First-principles data

ordered CaSn2Se2.5S0.5 (space group Cmmm, #65) by HSE06 => E_form -0.99 eV/atom
ordered BiSeBr0.75Cl0.25 (space group Cm, #8) by PET-MAD-S 1.6+D3(BJ) (machine-learned potential) => E_form -0.75 eV/atom